DFT results

Calculations on the (100) surface of Pb2HgS3 [C2/m] (18.0 Å film) with PET-OMAD-S (machine-learned potential) yield a specific surface energy of 0.37 J m⁻².

With GGA-PBEsol, we obtain for tetragonal Ru₂CsAs₂(101) surface [I4/mmm, No. 139] (11.6 Å film) a specific surface energy of 1.17 J m⁻².

With optPBE-vdW, we obtain for the (100) surface of InGa2As2Sb [I-4m2] (10.5 Å film) (remark: doubtful: it includes the strain energy of another functional's geometry) a specific surface energy of 0.58 J m⁻².

With HSE, we obtain for the (010) surface of Pb4Cd2S3Se3 [C2/m] (12.4 Å film) (remark: doubtful: it includes the strain energy of another functional's geometry) a specific surface energy of 0.25 J m⁻².